With LAK, we obtain for Pb6SSe3Te2 in Pm a computed smallest direct gap of 0.982 eV. With GGA-PBEsol, we obtain for a sheet of InSbTe3 (+3.2% biaxial strain in its plane) a computed band gap of 0.4 eV. With r²SCAN, we obtain for Hf₂LaNaO₆ in Fm-3m (at 12 gigapascals) a bulk modulus of 231 GPa. With r²SCAN, we obtain for WMn₆Sr₄O₁₆ in I-4m2 a net moment of 0.9 μB per atom. Calculations on wurtzite gallium monoarsenide (ε_biax = +1.5% in the (0001) plane) with GGA-PBEsol yield an energy relative to the unstrained cell of 5.044 meV/atom and a mean in-plane stress, positive in tension of 2.321 GPa. With GGA-PBEsol, we obtain for Cd₂PbSe₃ in P-3m1 an energy of formation of -0.5 eV per atom. With GGA-PBEsol, we obtain for Nb₂TaTiN₄ in R-3m a lattice constant a of 3.057 Å, a lattice constant c of 30.29 Å, a density of 9.563 g/cm³ and a mean distance to the nearest neighbour of 2.153 Å. With GGA-PBE, we obtain for RuPdNi2Ge4 in Pm (+2.25% biaxial strain in the (100) plane) a lattice constant a of 5.595 Å, a lattice constant b of 3.355 Å, a lattice constant c of 6.448 Å, a density of 8.442 g/cm³, a mean distance to the nearest neighbour of 2.445 Å and a shortest distance from Ru to its first shell of neighbours of 2.399 Å. Calculations on PbHgS2 in I4/mcm with GGA-PBE (remark: doubtful: the gap is so narrow that the bands may be inverted) yield a mean electron mass of 0.28 electron masses. Calculations on Al₂LiNaS₄ in C222₁ with GGA-PBEsol yield a transverse speed of sound in a polycrystal of 2.459 km/s and an elastic Debye temperature of 295.0 K. With GGA-PBE, we obtain for LaTiRu2O6 in R3 a volume of 12 Å³ per atom. With GGA-PBE, we obtain for Fe₄SeTe₃ in P3m1 (lattice fixed to that of Mn₄SeTe₃) a mean distance to the nearest neighbour of 2.796 Å and a mean distance from the Fe site to its first shell of neighbours of 2.822 Å.